DFT results

Q: What does PET-OMat-S (machine-learned potential) give for AlMnSb2O8 [Cmmm]?
A: The G$_{VRH}$ is 83.37 GPa, the Hill-averaged Young's modulus is 213.2 GPa, the polycrystalline Poisson's ratio ν (Hill average) is 0.279, the longitudinal wave speed c$_{L}$ in a polycrystal is 6.961 km/s, the S-wave velocity of the polycrystalline material is 3.856 km/s and the Debye temperature derived from elastic moduli is 571.8 K.

Q: What does BEEF-vdW give for BaSrHgPb [F$\bar{4}$3m, no. 216]?
A: The G$_{VRH}$ is 17.20 GPa, the Hill-averaged Young's modulus is 41.70 GPa, the elastic tensor component C$_{11}$ is 46.90 GPa, the elastic tensor component C$_{12}$ is 12.80 GPa, the elastic tensor component C$_{44}$ is 17.29 GPa and the polycrystalline Poisson's ratio ν (Hill average) is 0.212.

Q: What does PET-OMat-S (machine-learned potential) give for Ti$_{5}$W$_{2}$ [I4/mmm, no. 139]?
A: The G$_{VRH}$ is 36.44 GPa, the Hill-averaged Young's modulus is 99.33 GPa, the elastic tensor component C$_{11}$ is 200.7 GPa, the elastic tensor component C$_{12}$ is 110.8 GPa, the elastic tensor component C$_{13}$ is 106.3 GPa and the elastic tensor component C$_{33}$ is 113.6 GPa.

Task: estimate the PET-OMat-S (machine-learned potential) result for CsRbCa2Sb2 [P4mm].
Answer: G$_{VRH}$ 8.85 GPa, Hill-averaged Young's modulus 22.64 GPa, elastic tensor component C$_{11}$ 34.47 GPa, elastic tensor component C$_{12}$ 5.47 GPa, elastic tensor component C$_{13}$ 11.92 GPa and elastic tensor component C$_{33}$ 26.53 GPa

Task: estimate the SevenNet-l3i5 (machine-learned potential) result for ZrCr4Co [P4/mmm].
Answer: G$_{VRH}$ 46.42 GPa, Hill-averaged Young's modulus 129.4 GPa, elastic tensor component C$_{11}$ 223.2 GPa, elastic tensor component C$_{12}$ 162.7 GPa, elastic tensor component C$_{13}$ 200.7 GPa and elastic tensor component C$_{33}$ 343.0 GPa

Task: estimate the MACE-MPA-0 (machine-learned potential) result for Pd$_{5}$Cu [P4/mmm, no. 123].
Answer: G$_{VRH}$ 48.30 GPa, Hill-averaged Young's modulus 129.9 GPa, elastic tensor component C$_{11}$ 221.2 GPa, elastic tensor component C$_{12}$ 72.70 GPa, elastic tensor component C$_{13}$ 125.7 GPa and elastic tensor component C$_{33}$ 167.9 GPa

Q: What does DFT-r2SCAN give for Rb$_{2}$O [Fm$\bar{3}$m, no. 225] (at the lattice parameters of K$_{2}$O)?
A: The G$_{VRH}$ is 18.18 GPa, the Hill-averaged Young's modulus is 49.52 GPa, the elastic tensor component C$_{11}$ is 110.6 GPa, the elastic tensor component C$_{12}$ is 34.33 GPa and the elastic tensor component C$_{44}$ is 10.51 GPa.

Task: estimate the DFT-PBEsol result for CdZrO3 [Pnma] (on the lattice of CaZrO3).
Answer: G$_{VRH}$ 70.10 GPa, Hill-averaged Young's modulus 184.3 GPa, polycrystalline Poisson's ratio ν (Hill average) 0.314, longitudinal wave speed c$_{L}$ in a polycrystal 6.277 km/s and S-wave velocity of the polycrystalline material 3.266 km/s

Task: estimate the DFT-PBEsol result for MgZrN2 [P3m1].
Answer: G$_{VRH}$ 65.53 GPa, Hill-averaged Young's modulus 174.7 GPa, elastic tensor component C$_{11}$ 336.6 GPa, elastic tensor component C$_{12}$ 123.3 GPa and elastic tensor component C$_{13}$ 76.48 GPa

Task: estimate the MACE-MPA-0 (machine-learned potential) result for LiZrCoSi [P-43m].
Answer: G$_{VRH}$ 58.73 GPa, Hill-averaged Young's modulus 153.1 GPa, highest zone-center phonon frequency of the computed cell 544.8 cm^-1, energy relative to the F$\bar{4}$3m ordering 146.8 meV atom⁻¹, polycrystalline Poisson's ratio ν (Hill average) 0.303 and longitudinal wave speed c$_{L}$ in a polycrystal 6.019 km/s

Q: What does SevenNet-0 (machine-learned potential) give for CaCuAuSn$_{2}$ [P$\bar{1}$, no. 2]?
A: The G$_{VRH}$ is 9.50 GPa, the Hill-averaged Young's modulus is 26.99 GPa, the highest zone-center phonon frequency of the computed cell is 196.4 cm^-1, the energy relative to the P2/c ordering is -3.183 meV atom⁻¹, the polycrystalline Poisson's ratio ν (Hill average) is 0.420 and the longitudinal wave speed c$_{L}$ in a polycrystal is 2.994 km/s.

Task: estimate the MACE-MPA-0 (machine-learned potential) result for Mn2Ir4GaAl [P4/mmm].
Answer: G$_{VRH}$ 77.31 GPa, Hill-averaged Young's modulus 209.7 GPa, elastic tensor component C$_{11}$ 390.5 GPa, elastic tensor component C$_{12}$ 115.4 GPa, elastic tensor component C$_{13}$ 222.3 GPa and elastic tensor component C$_{33}$ 282.4 GPa

Q: What does PET-MAD-S 1.6 (machine-learned potential) give for CsMg2Hg2As3 [Pmmm]?
A: The G$_{VRH}$ is 17.52 GPa, the Hill-averaged Young's modulus is 44.02 GPa, the polycrystalline Poisson's ratio ν (Hill average) is 0.256, the longitudinal wave speed c$_{L}$ in a polycrystal is 2.955 km/s, the S-wave velocity of the polycrystalline material is 1.691 km/s and the Debye temperature derived from elastic moduli is 185.6 K.

Task: estimate the MACE-MPA-0 (machine-learned potential) result for ScOF [R$\bar{3}$m, no. 166].
Answer: G$_{VRH}$ 71.89 GPa, Hill-averaged Young's modulus 184.8 GPa, elastic tensor component C$_{11}$ 255.4 GPa, elastic tensor component C$_{12}$ 87.84 GPa, elastic tensor component C$_{13}$ 115.3 GPa and elastic tensor component C$_{33}$ 164.4 GPa

Task: estimate the SevenNet-l3i5 (machine-learned potential) result for InGa$_{6}$N$_{3}$As$_{4}$ [R3m, no. 160].
Answer: G$_{VRH}$ 27.12 GPa, Hill-averaged Young's modulus 72.41 GPa, elastic tensor component C$_{11}$ 108.3 GPa, elastic tensor component C$_{12}$ 58.38 GPa, elastic tensor component C$_{13}$ 45.47 GPa and elastic tensor component C$_{33}$ 145.6 GPa

Task: estimate the MACE-MPA-0 (machine-learned potential) result for HfPdAu$_{6}$ [C2/m, no. 12] (ordered, space group C2/m, 83% unlike pairs).
Answer: G$_{VRH}$ 31.10 GPa, Hill-averaged Young's modulus 87.15 GPa, highest zone-center phonon frequency of the computed cell 143.9 cm^-1, energy relative to the C2/m ordering with 50% unlike pairs 14.03 meV atom⁻¹, polycrystalline Poisson's ratio ν (Hill average) 0.401 and longitudinal wave speed c$_{L}$ in a polycrystal 3.322 km/s

Task: estimate the PET-MAD-S 1.6 (machine-learned potential) result for ordered Si$_{0.5}$Ge$_{0.2}$Sn$_{0.3}$ [Imm2, no. 44].
Answer: G$_{VRH}$ 37.18 GPa, Hill-averaged Young's modulus 93.89 GPa, polycrystalline Poisson's ratio ν (Hill average) 0.263, Vickers hardness H$_{V}$ from an empirical formula 5.614 GPa, longitudinal wave speed c$_{L}$ in a polycrystal 5.186 km/s and S-wave velocity of the polycrystalline material 2.942 km/s

Task: estimate the PET-MAD-S 1.6 (machine-learned potential) result for Cs2MgSnSe4 [I-42m].
Answer: G$_{VRH}$ 12.41 GPa, Hill-averaged Young's modulus 31.12 GPa, elastic tensor component C$_{11}$ 38.83 GPa, elastic tensor component C$_{12}$ 8.68 GPa, elastic tensor component C$_{13}$ 7.45 GPa and elastic tensor component C$_{33}$ 70.85 GPa

Q: What does PET-MAD-S 1.6 (machine-learned potential) give for Y$_{2}$Sb [P4/nmm, no. 129]?
A: The G$_{VRH}$ is 34.51 GPa, the Hill-averaged Young's modulus is 86.68 GPa, the elastic tensor component C$_{11}$ is 92.81 GPa, the elastic tensor component C$_{12}$ is 43.57 GPa, the elastic tensor component C$_{13}$ is 29.62 GPa and the elastic tensor component C$_{33}$ is 146.0 GPa.

Task: estimate the PET-MAD-S 1.6 (machine-learned potential) result for K$_{2}$Li$_{4}$Ac$_{2}$BiSb$_{3}$ [Cm, no. 8].
Answer: G$_{VRH}$ 20.32 GPa, Hill-averaged Young's modulus 46.38 GPa, polycrystalline Poisson's ratio ν (Hill average) 0.141, longitudinal wave speed c$_{L}$ in a polycrystal 3.090 km/s, S-wave velocity of the polycrystalline material 1.997 km/s and Debye temperature derived from elastic moduli 208.1 K

Q: What does DFT-r2SCAN give for GaAl$_{2}$Bi$_{3}$ [P3m1, no. 156]?
A: The G$_{VRH}$ is 24.27 GPa, the Hill-averaged Young's modulus is 61.51 GPa, the elastic tensor component C$_{11}$ is 79.18 GPa, the elastic tensor component C$_{12}$ is 30.52 GPa, the elastic tensor component C$_{13}$ is 20.26 GPa and the elastic tensor component C$_{33}$ is 95.58 GPa.

Q: What does PET-OMat-S (machine-learned potential) give for Mn2Ti3AlS8 [R-3m]?
A: The G$_{VRH}$ is 27.93 GPa, the Hill-averaged Young's modulus is 74.25 GPa, the elastic tensor component C$_{11}$ is 107.4 GPa, the elastic tensor component C$_{12}$ is 49.62 GPa, the elastic tensor component C$_{13}$ is 51.90 GPa and the elastic tensor component C$_{33}$ is 135.3 GPa.

Q: What does EAM (force field) give for FeCo$_{5}$ [Cmmm, no. 65]?
A: The G$_{VRH}$ is 53.72 GPa, the Hill-averaged Young's modulus is 145.5 GPa, the polycrystalline Poisson's ratio ν (Hill average) is 0.355, the longitudinal wave speed c$_{L}$ in a polycrystal is 5.252 km/s, the S-wave velocity of the polycrystalline material is 2.492 km/s and the Debye temperature derived from elastic moduli is 372.9 K.

Q: What does DFT-PBEsol give for CaSiSeO$_{6}$ [P312, no. 149]?
A: The G$_{VRH}$ is 74.56 GPa, the Hill-averaged Young's modulus is 188.6 GPa, the elastic tensor component C$_{11}$ is 329.5 GPa, the elastic tensor component C$_{12}$ is 118.4 GPa and the elastic tensor component C$_{13}$ is 58.97 GPa.